First-principles data

With transition-state theory on rev-vdW-DF2//r²SCAN+rVV10, we obtain for (cyclopentadienyl)tris(dimethylamido)hafnium adsorbed on a full inhibitor layer of HCOOH (bound by HCOOH → CHO2* + ½ H2; 7.4 per nm²), less one molecule per cell, on clean (110) surface of tungsten (1.48 nm² surface unit cell, gas-phase pressure of 10 Pa) (remark: not checked against measurements; with estimated vibrations) a log10 θ_mol,eq (fractional, non-reactive) at 250 °C of -7.9.
With r2SCAN, we obtain for S-substituted GaAs (F-43m, 3.12% S occupancy on the As site, 6.9×10²⁰ cm⁻³) (neutral dopants in a periodic supercell, undoped r2SCAN lattice parameters, without SOC) (remark: not checked against measurements) a conduction band edge shift ΔE_c on doping (lowest split level) of -0.158 eV, a spectral weight carried by the lowest level arising from the conduction-band-edge splitting of 86 %, an E(2nd-lowest split CBM level, doped) − E_CBM(undoped) of 0.250 eV and a spectral weight carried by the second-lowest level arising from the conduction-band-edge splitting of 12 %.
With LDA, we obtain for a 5-layer stack of WS2 in AbA BcB CbC AcA CaC stacking (bottom-up stacking notation, uppercase anions) (remark: not checked against measurements) a lattice constant (fixed at the monolayer value) of 3.131 angstrom, an electrostatic potential of the top vacuum region relative to the bottom one of -0.9 mV and a perpendicular 2D polarization P_⊥ (positive from bottom to top) of -0.008 pC/m.
Calculations on gaseous Si(vinyl)Cl⁻ (doublet, anion of: chloro(vinyl)silicon) with ωB97X-D3(BJ) yield a ZPE of 1.155 eV, a min. harmonic vib. freq. of 167 cm-1 and a highest ν_harm of 3202 cm-1.
With rev-vdW-DF2//r²SCAN+rVV10, we obtain for RuO4 adsorbed on β-Si₃N₄(0001) with 6.0 OH/nm² and 6.0 NH/nm² (1.50 nm² periodic slab model) (remark: not checked against measurements; the slab has a lower form) a molecular adsorption energy (negative if bound) of -0.33 eV.
With rev-vdW-DF2, we obtain for Bi_3 adsorbed on a 2D h-BN monolayer (not reacted with the substrate) (remark: the same calculation in r2SCAN+rVV10 missed its lab check) an energy of the heaped or upright form less the flat-lying form of 0.13 eV.
Calculations on the reaction Si-CH3 + HCl → Si-Cl + CH4 of one molecule with one Si-CH3 bond in hydrogenated a-SiCN containing 39 atom % H (Si₃₆N₂₂C₂₈H₅₄ supercell) (TS at a single typical site (before reaction: bond length 1.86 Å, Si under attack with 2 N and 2 C neighbors, departing C with 3 H and 1 Si at 110°, 110° and 113° to the bond)) with r²SCAN+rVV10 (remark: the glass is a bond-switching model; the highest of 2 saddles; a higher saddle may lie on the way) yield a QTAIM charge of the attacked Si center of 2.92 e, a Bader charge on the leaving C atom of -0.51 e, a net atomic charge of the molecule's Cl from Bader analysis of -0.75 e and a Bader charge of the transferred hydrogen of 0.26 e.
With HSE06 on r²SCAN+rVV10 geometries, we obtain for a free-standing (101) film of 8 cation layers cut from polar orthorhombic (Pca21) HfO2 (polar axis c, with 1 × (O replaced by NH) on each face per 36 Å² cell) (remark: not checked against measurements; it may have no barrier to the lower form; sensitive to the arrangement of H; only metastable; the k-mesh can miss a band edge) an E_ea relative to the bulk conduction-band edge (positively polarised face) of -0.09 eV and a bulk-referenced electron affinity (negative polarization face) of 1.86 eV.